Formula	Symmetry	Functional	Result
C₁₂H₁₆ClN	#4	r2SCAN with spin–orbit coupling	magnitude of the valence-band spin splitting 0.00 meV; magnitude of the conduction-band spin splitting 0.00 meV
Ru₃Ta₂Ge₂	#160	r2SCAN with spin–orbit coupling	magnitude of the valence-band spin splitting 17 meV; magnitude of the conduction-band spin splitting 0.00 meV; spin-splitting parameter α of the conduction band 0.13 eV Å
CaBa₂Sb₂	#72	r2SCAN with spin–orbit coupling	magnitude of the valence-band spin splitting 0.00 meV; valence-band linear Rashba/Dresselhaus spin-splitting coefficient 0.00 eV Å; magnitude of the conduction-band spin splitting 0.00 meV; spin-splitting parameter α of the conduction band 0.00 eV Å
Bi₂BaF₈	#12	r2SCAN with spin–orbit coupling	magnitude of the valence-band spin splitting 0.00 meV; valence-band linear Rashba/Dresselhaus spin-splitting coefficient 0.00 eV Å; magnitude of the conduction-band spin splitting 0.00 meV; spin-splitting parameter α of the conduction band 0.00 eV Å